Simulation summary

Hf3O8Ti (space group R-3m), under 4 GPa | r²SCAN | hole eff. mass (directional harmonic avg.) 0.736 m0
AgBC4N4 (space group P-43m), +1.6% strain applied along the [001] axis | GGA-PBEsol | calculated electronic band gap 4.14 eV
Co5MoPt6 (space group Immm) | SevenNet-l3i5 (machine-learned potential) (remark: without LO-TO splitting) | highest Γ-point phonon frequency 247 1/cm
Mo2Se8Zr (space group P-3m1) | HSEsol | calculated electronic band gap 0.55 eV
cubic CaO3Si perovskite | r²SCAN | electron effective mass 0.38 m0
Al2Cd4Sr3 (space group C2/m) | BEEF-vdW (remark: doubtful: it includes the strain energy of another functional's geometry) | formation enthalpy -0.25 eV atom⁻¹
AgAl3Cu2In (space group Amm2) | GGA-PBEsol | electronic density of states near the Fermi level (within about 0.4 eV) 0.363 states/eV per atom
As2CaCu2Sr (space group P-3m1) | GGA-PBEsol | cell volume per atom 20.4 Å3/atom